First-principles data

When Mg2Co12Ni8GaB6 (Fm-3m) is calculated with DFT (r2SCAN), the E_f is -0.2 eV/atom.
When Ag3Bi4O12 (silver bismuth oxide) (R-3, #148) is calculated with DFT (r2SCAN), the E_f is -0.6 eV/atom.
When ZrSnO4 (zirconium tin oxide) (P2/c, #13) is calculated with DFT (PBEsol), the E_f is -2.6 eV/atom.
We ran DD-r2SCANH with spin-orbit coupling on bixbyite In2O3 (Ia-3) and found that its theoretical band-gap energy is 3.5 eV. Experimentally, it has a band gap of 2.8 eV (cubic).